compound & symmetry & case & functional & remark & lowest zone-centre optic mode frequency (negative when imaginary) [cm^-1] \\
\hline
C5H5NO3 & No. 62 & 1 GPa & rVV10 & - & -44.01 \\
LaZnPS & No. 166 & - & PET-MAD-S 1.6 (machine-learned potential) & - & 47.92 \\
Na2ScMnO4 & No. 10 & - & MACE-MPA-0 (machine-learned potential) & - & -211.5 \\
Co3Pt2Ni3 & No. 166 & - & MACE-MPA-0 (machine-learned potential) & - & 36.83 \\
MgAg2GeS4 & No. 121 & - & PET-OMat-S (machine-learned potential) & - & 48.06 \\
Ca2Ag4Zn3Ga & No. 115 & - & MACE-MPA-0 (machine-learned potential) & - & 40.79 \\
TiZnIn & P63/mmc & - & DFT (LDA) & - & 47.83 \\
UNi2In & Fm-3m & +3.6% biaxial strain in the (001) plane & DFT-PBEsol & - & -64.96 \\
Mg4PdPt2 & No. 166 & - & DFT-PBEsol & - & 67.33 \\
In4AlSb2As3 & No. 160 & - & MACE-MPA-0 (machine-learned potential) & - & 27.91 \\
C18H10S4 & No. 2 & - & rVV10 & doubtful: the cell isn't fully relaxed & 39.87 \\
Mn2FeSn3 & No. 65 & - & DFT (LDA) & - & 103.4 \\
MgPd2Ag & No. 216 & - & DFT-HSE06 & - & 117.5 \\
C8H8N2O2 & C2/c & at 3 GPa & HSE06+D3(BJ) & - & 88.42 \\
PtAg2Au2 & No. 8 & - & PET-OMAD-S (machine-learned potential) & - & 87.98 \\
TiPbSe & P4/nmm & - & DFT-PBEsol & - & -48.25 \\